[r2SCAN] La-doped InGaZnO4 (R3m, 11.1% of In sites substituted, 1.4×10²¹ cm⁻³), crystalline, separate Ga and Zn layers, periodic dopants (q = 0), undoped r2SCAN cell, w/o SOC (remark: not checked against measurements): change in VBM energy due to doping, with the host atom cores as reference = 0.007 eV, Bloch spectral weight of the VB edge = 97 %, atom-projected weight of La at the valence band edge E_V = 0.1 %, ΔE_C on doping (host-core aligned) = 0.166 eV, spectral weight retained by the conduction band edge = 93 %, proportion of the CBM wavefunction residing on La = 0.4 %